Computed values

crystal	space group	case	theory	remark	result
LaPd₂	#191	-1% biaxial strain in the (0001) plane	PBE	doubtful	energy relative to the unstrained cell 2.779 meV/atom
Ru₂NiAl₃	#65	+1.5% biaxial strain in the (001) plane, other dimensions held	PBEsol	-	energy relative to the unstrained cell 8.033 meV/atom; mean in-plane stress, positive in tension 6.726 GPa
YScInN3	P3m1	+1.5% shear strain between [11-20] and [1-100]	PBE	-	energy relative to the unstrained cell 1.038 meV/atom; shear stress 1.690 GPa
Fe	#139	-2% biaxial strain in the (100) plane	PBE	doubtful	energy relative to the unstrained cell 14.51 meV/atom